| Crystal | Symmetry | Method | Result |
|---|---|---|---|
| LaPbPSe | No. 160 | RPA@r²SCAN | ΔEf -1.2 eV per atom |
| Fe₆HfGe₄Si₂ | No. 191 | PET-OMat-S (machine-learned potential) | bulk modulus K 138 GPa |